Computed values

PBE0 run on Ba8Sr23RhO32 (Pmmm, no. 47) finished: volume = 18.0 Å³ per atom
RPA, on RPBE's structures run on (001)-oriented CaZr2Ir2 surface (I4/mmm, no. 139), sites: 1 finished: adsorption energy of H in the RPA = -0.53 eV
derived from HSE06, and from the study of self-trapping (r2SCAN, with the carrier's self-interaction removed), with any spin-orbit correction run on tetragonal rutile SnO2 finished: theoretical band gap, with any spin-orbit shift, less the depth of the self-trapped hole's level = 1.74 eV
r2SCAN meta-GGA run on La2PdGa7 (P4mm, no. 99) finished: formation energy = -0.70 eV per atom
r2SCAN meta-GGA run on NdNi2Sn2 (P4/nmm), (201) surface, no spin finished: work function = 3.85 eV
r2SCAN+rVV10 run on (010)-oriented LiHgI3 surface (Cmc2_1, no. 36) finished: ionization energy = 6.66 eV
r2SCAN meta-GGA run on V2Cu (Immm, no. 71) finished: shear modulus = 66 GPa, Young's modulus = 172 GPa
r2SCAN meta-GGA run on Hf4Ni3Rh (Pmm2, no. 25) finished: magnetic moment = 0.00 μB per atom
r2SCAN meta-GGA run on Ag2AuBr6 (P2_1/c, no. 14) finished: volume = 30.1 Å³ per atom
r2SCAN meta-GGA run on HfWO4 (Cmmm, no. 65) finished: volume = 12.0 Å³ per atom
r2SCAN+rVV10 run on CuCdIn4 (I422, no. 97) finished: volume = 21.8 Å³ per atom
r2SCAN+U run on ScTiO3 (R-3, no. 148) finished: formation energy = -3.51 eV per atom
r2SCAN meta-GGA run on (210)-oriented RhPtBeZn surface (F-43m, no. 216) finished: work function = 4.50 eV
r2SCAN meta-GGA run on (101)-oriented La4Cu3Si surface (Pm, no. 6) finished: surface energy = 0.81 J/m²
r2SCAN meta-GGA run on Tb3PSe2 (Immm, no. 71) finished: density = 7.77 g/cm³, energy above competing phases = 3 meV/atom, states at Fermi level = 0.35 per eV per atom
r2SCAN meta-GGA run on Lu2CoAl4Ge2 (I4/mmm) finished: volume = 17.6 Å³ per atom